formula	space group	case	functional	remark	result
β-Si3N4	-	Mg substituting for Si, charge -1, Cs symmetry, local vibrational mode: the 2nd highest of 3, mostly of atoms other than the defect's Mg	PBEsol at r2SCAN's lattice	-	ω_harm 1173 cm^-1
the aqueous equilibrium [Pb(H2O)6]²⁺ + C2H6O7P2²⁻ ⇌ [Pb(C2H6O7P2)(H2O)3] + 3 H2O	-	ligand, in any protonation state: 1-hydroxyethane-1,1-diphosphonate	PBE0-D3(BJ)/SMD//B3LYP-D4 with no outer waters	the same calculation in ωB97M-V/SMD missed its lab check; the method's mean absolute error on like measurements is 8.8 log units	log₁₀ K_bind (25 °C) 15.8
reaction RuCp2* → Ru(Cp)* + (Cp)* on Ru(0001) precovered with 7.5 NH per nm²	-	periodic surface cell of 1.59 square nanometres	rev-vdW-DF2	the barrier may be too high, as the path starts above the reactants' lowest state; DFT didn't follow the whole path	Ru-C bond length in the transition state (breaking bond) 2.30 Å; magnitude of the imaginary frequency at the transition state in the rigid-slab approximation 21 cm^-1; net Bader charge on the adsorbate in the activated complex 0.01 e; zero-point vibrational energy correction to the forward reaction barrier -0.08 eV
InGaZnO4	P2/m, No. 10	Si substituting for Ga paired with a vacancy on the In sublattice, Ga and Zn ordered in rows, charge -2, C1 symmetry, local vibrational mode: the 3rd highest of 4	r2SCAN meta-GGA	its lab check passed, but had no case like this	ω_harm 826 cm^-1; harmonic wavenumber for ²⁸Si → ³⁰Si isotopic substitution at the Si atom of the defect 816 cm^-1; ω_harm (¹⁶O→¹⁸O, one O at 1.66 Å from defect Si) 810 cm^-1
amorphous In-Ga-Zn oxide (In:Ga:Zn = 2:1:2)	-	In atom (neighbours O at 2.01, 2.06, 2.16 and 2.22 Å; nearest metal Zn at 3.02 Å; 2.54 Å from the defect) at an O vacancy (charge +2; the missing O was bonded to 3 In; nearest metals In at 2.5 Å, In at 2.5 Å, In at 2.5 Å, In at 3.3 Å and Zn at 3.4 Å)	r2SCAN ΔSCF	not checked against measurements; a learned potential made the glass; includes a lasting rearrangement of the glass; without the cell's charged background, about 0.2 eV higher per unit of positive charge	ΔEB(In 3d) with respect to the pristine-film In average 0.71 eV
amorphous Al2O3 surface bearing 7.2 OH groups per nm²	-	reaction [C4H12NSi]* + Mo(CO)6 → [C4H12NSi]Mo(CO)5* + CO at a full inhibitor layer of bis(dimethylamino)dimethylsilane (bound by SiMe2(NMe2)2 + H* → SiC4H12N* + C2H7N; 1.8 per nm²), less one molecule per cell,, 1.11 nm² periodic slab model	HSE06-D3(BJ)//r2SCAN+rVV10	not checked against measurements; one patch of a glass that a learned potential made; the slab has a lower form	ETS − E(separated reactants) 0.82 eV; activation barrier relative to the adsorbed state 1.69 eV; reaction energy to the adsorbed products, relative to the separated reactants 0.15 eV; reaction energy including product desorption, relative to the separated reactants 0.24 eV
Si0.75Ge0.25(001)-2×1 with co-adsorbed H on surrounding sites	-	reaction SiH2Cl2(g) → SiH2Cl* + Cl* (dissociative adsorption) at the two atoms of one dimer (bare Si and bare Si), 2.41 nm² simulation cell	rev-vdW-DF2//r2SCAN+rVV10	r2SCAN+rVV10 missed its lab check on barriers; one random arrangement of the alloy	Ea from the adsorbed state 0.09 eV; saddle-point energy relative to the separated reactants -0.30 eV; backward reaction barrier 1.92 eV; energetic span δE, max(Ej − Ei) with state j after state i 0.09 eV
amorphous SiO2 surface bearing 4.1 OH groups per nm²	-	reaction OH* + CF3C2H4SH → C3H4F3S* + H2O, 1.45 nm² surface unit cell, gas-phase pressure of 10 Pa	transition-state theory on rev-vdW-DF2//r2SCAN+rVV10	this method missed its lab check on sticking probabilities; an unconfirmed saddle; one patch of a glass that a learned potential made; the slab has a lower form; with estimated vibrations	log10(r_net / s⁻¹) per site at 150 °C, competing reactions neglected -10.5; log10(r_net / s⁻¹) per site at 250 °C, competing reactions neglected -8.7; log10(r_net / s⁻¹) per site at 350 °C, competing reactions neglected -7.5; log10(r_net / s⁻¹) per site at 450 °C, competing reactions neglected -6.6